| Formula | System | Method | Remark | Decimal logarithm of the rate constant k in reciprocal seconds at 200 °C | Decimal logarithm of the rate constant k in reciprocal seconds at 300 °C | Decimal logarithm of the rate constant k in reciprocal seconds at 400 °C |
|---|---|---|---|---|---|---|
| inward diffusion of H at the Mo(110) surface | the most weakly bound atom of an adsorbed layer of 14.3 H atoms/nm² (8 per cell), with the others left on the surface, from its most stable site up to 2.15 Å deep to that 2.15 to 4.3 Å deep, no tunneling | r2SCAN+rVV10 + harmonic transition-state theory on rescaled rev-vdW-DF2 geometries and vibrations | not checked against measurements | 8.5 | 9.3 | 9.9 |
| inward diffusion of H at the Al/Ni-terminated NiAl(110) surface | 1.4 H atoms/nm², from its most stable site on the surface to that up to 2.15 Å deep, no tunneling | r2SCAN+rVV10 + harmonic transition-state theory on rescaled rev-vdW-DF2 geometries and vibrations | not checked against measurements | -2.1 | 0.5 | 2.4 |